Simulation summary

the study of doping limits (r2SCAN+rVV10, against HSE06's band edges) run on Zn2TaN3 (space group Cmc21) finished: E_C − E_F at the n-type doping limit = 0.295 eV, p-type doping limit above the VBM = 1.22 eV
the study of doping limits (r2SCAN, against HSE06's band edges) run on Zn3BeS4 (space group R3m) finished: E_C − E_F at the n-type doping limit = 0.94 eV, p-type doping limit above the VBM = -0.28 eV